Calculated properties

1. tetragonal TaAl intermetallic in #141, Al-site Ga (Ga(Al)), 1-in-18 replacement: HSEsol density of states within about 0.4 eV of the Fermi energy 0.443 states/eV per atom
2. Ti4NbCN4 in R-3m: rev-vdW-DF2 density of states within about 0.4 eV of the Fermi energy 0.395 states/eV per atom